{"formula": "rubidium silver yttrium chloride (Rb₂AgYCl₆)", "sg": "Fm-3m, no. 225", "xc": "r²SCAN", "directional harmonic mean hole mass ⟨1/m_h*⟩⁻¹ [mₑ]": 0.948}